First-principles data

rev-vdW-DF2 gives monoclinic Mo<sub>2</sub>Se<sub>5</sub>Te<sub>3</sub>VW in Pm (at 4.5 GPa) an atomic volume of 20.5 Å³/atom.

SevenNet-0 (machine-learned potential) gives hexagonal AuRhS<sub>2</sub> in P6<sub>3</sub>/mmc a G<sub>Hill</sub> of 16.94 GPa, a Young's modulus (Voigt–Reuss–Hill average) of 47.87 GPa, a C11 of 100.5 GPa, a C12 of 64.27 GPa, a C13 of 88.61 GPa and a C33 of 221.0 GPa.